* Gd₂Au₂GaSb (No. 187): PBEsol energy of formation -0.81 eV per atom
* Al2PBi (R3m): PBE energy of formation -0.16 eV per atom
* Zr2Rh4AlPb (R-3m): PET-OMAD-S (machine-learned potential) energy of formation -0.75 eV per atom
* BaPb₂Zr₃O₉ (No. 38): revPBE (remark: doubtful: it includes the strain energy of another functional's geometry) energy of formation -2.60 eV per atom
* Ge₂ScGa₃S₈ (No. 21): PBEsol (remark: doubtful: it includes the strain energy of another functional's geometry) energy of formation -0.66 eV per atom
* GeSSe (P2/m): PBE+D3(BJ) energy of formation -0.25 eV per atom
* Li₂Cu₂TeO₆ (No. 12): SevenNet-0 (machine-learned potential) energy of formation -1.19 eV per atom
* RbLaHf₂O₆ (No. 123): SevenNet-l3i5 (machine-learned potential) energy of formation -3.27 eV per atom
* cubic barium lead oxide (No. 221): PBEsol energy of formation -1.79 eV per atom
* Ga₅NSb₄ (No. 82): PBEsol+D3 energy of formation -0.15 eV per atom
* FeCoPd (No. 156): RPBE (remark: doubtful: it includes the strain energy of another functional's geometry) energy of formation 0.10 eV per atom
* hafnium(IV) oxide (No. 154): SevenNet-l3i5+D3(BJ) (machine-learned potential) (remark: doubtful) energy of formation -3.22 eV per atom [experiment: HfO2 (monoclinic, P21/c): formation enthalpy = -1144.7 kJ/mol (298 K)]
* CaZnSeTe (No. 160): PET-OMat-S (machine-learned potential) energy of formation -0.98 eV per atom
* MgGeO₂ (No. 62): LDA (remark: doubtful: it includes the strain energy of another functional's geometry) energy of formation -2.15 eV per atom
* SnGe₄Pb (No. 4): PBEsol energy of formation 0.13 eV per atom
* InAlO₃ (No. 221): PBEsol energy of formation -1.92 eV per atom